DFT results

HSE06 at r2SCAN's lattice gives the (N$_\text{C}$ + N$_\text{C}$) complex in diamond (carbon) (q = +1, point group D$_{3d}$) an average distance between the other nitrogen atom of the defect pair and 3 neighboring carbon atoms of 1.478 Å and an interatomic distance d_N–C averaged over 3 C atoms adjacent to one member of the defect's N pair of 1.478 Å.
r²SCAN predicts that the V_O + 2H defect close to the Si$_4$O$_5$N$_2$/Si(001) interface (at a depth of 1.5 Å in amorphous Si$_4$O$_5$N$_2$ from interface 1) (remark: one site in one model; one charge is only metastable; the passivant doesn't stay bonded at the defect; the same calculation in HSE06 missed its lab check) has an energy of the +2/0 charge transition level above the valence-band maximum of silicon of -0.55 eV.
HSE06 on r2SCAN geometries gives an O atom (bonded to 3 In and 1 Zn at 2.10 to 2.28 Å) in amorphous indium-zinc oxide (5:1 In:Zn) (non-defective cell, melt-quench realization 7) (remark: such values missed their lab check; a learned potential made the glass) a nuclear quadrupole coupling constant C_Q of ¹⁷O of 1.43 MHz.
HSE06 gives the (Ge$_\text{Zr}$ + Ta$_\text{Zr}$) complex in monoclinic zirconia [P2$_1$/c] (charge 0, spin 1/2, about C1 symmetry, nucleus: O with 3 Zr at 2.09 to 2.18 Å, 2.54 Å from the atom with the most spin) (remark: this charge is never the stable one) a Fermi contact hyperfine coupling a$_{iso}$ of ¹⁷O of -37.6 MHz, a ¹⁷O anisotropic HFCC A$_{aniso}$ (A∥ = A$_{iso}$ + 2A_aniso) of -5.51 MHz, a nuclear quadrupole coupling constant of ¹⁷O of -1.16 MHz, a quadrupolar asymmetry parameter η$_Q$ of 0.10, a net spin within the atom's Voronoi cell of 0.046 electrons and a s-projected spin magnetization within the atom's PAW sphere of 0.004 electrons.